First-principles data

r2SCAN predicts that an O atom (bonded to 2 Ga and 1 Zn; 3.28 Å from the defect) at an O vacancy holding one H (charge +1; as H on metal; the missing O was bonded to 1 In, 1 Ga and 1 Zn; nearest metals Zn at 2.0 Å, Ga at 2.0 Å, In at 2.5 Å, Ga at 2.7 Å and Ga at 3.1 Å) in amorphous-phase InGaZnO₄ (remark: such values missed their lab check; a learned potential made the glass) has a C_Q (e²qQ/h) of ¹⁷O of 6.13 MHz and an electric field gradient asymmetry parameter of 0.21.